We ran DFT (r2SCAN) on an O vacancy with added H near the interface of amorphous HfO2 on amorphous InGaZn4O7 (1.8 Å into the amorphous InGaZn4O7 from interface 1) (remark: one site in one model; a lower structure may be missing; the passivant doesn't stay bonded at the defect; its depth differs with its charge; not checked against measurements) and found that its E_bind (> 0 if bound) relative to interstitial H 5.8 Å into amorphous InGaZn4O7, EF at VBM (a-InGaZn4O7) is 0.27 eV, its E_bind (> 0 if bound) relative to interstitial H 5.8 Å into amorphous InGaZn4O7, EF at mid-gap (a-InGaZn4O7) is 0.27 eV and its E_bind (> 0 if bound) relative to interstitial H 5.8 Å into amorphous InGaZn4O7, EF at CBM (a-InGaZn4O7) is 0.27 eV.